Calculations on ScOBr [C2/m] with r²SCAN+D4 yield a hole effective mass in the lightest direction of 0.52 m₀, a mh* along the heaviest direction of 18.62 m₀, a VB1–VB2 splitting at the VBM of 0.10 eV and a hole effective mass averaged in the layer plane of 1.00 m₀.